Simulation summary

Cs4Tl2O (space group No. 166); r²SCAN; Tl magnetic moment: 0.09 μ_B
Rb2PtSe2 (space group No. 71); r²SCAN; r²SCAN energy gap without spin-orbit interaction: 1.28 eV
LaGaN (space group No. 166); r²SCAN; ħω_p: 0.97 eV; rms electron group velocity at E_F: 4.61 ×10⁵ m/s; ρλ: 261 ×10⁻¹⁶ Ω m²; smallest intraband plasma frequency: 0.59 eV; max. plasma freq.: 1.12 eV; resistivity × MFP along the best axis: 209 ×10⁻¹⁶ Ω m²
LaAcH6 (space group No. 166); r²SCAN; energy above the convex hull: 10 meV atom⁻¹; cohesive energy of the solid: 3.35 eV/atom; density ρ: 6.68 g/cc; formation energy with SOC: -0.669 eV/atom